PBE predicts that a (11-20)-oriented MnNiSeTe surface (P3m1, trigonal) (5.8 Å thick) (remark: doubtful) has a DOS near E$_F$ (about ±0.2 eV) of 0.552 states/eV per atom and a spin polarization around the Fermi energy of 26.43 %.